Simulation summary

With evGW0@PBEsol, we obtain for HgF (space group I4/mmm) (at 1.5 GPa) a computed E_g (direct) of 4.062 eV. With TASK, we obtain for C8H12 (space group C2/c) (at 2 GPa) a computed E_g (direct) of 7.542 eV.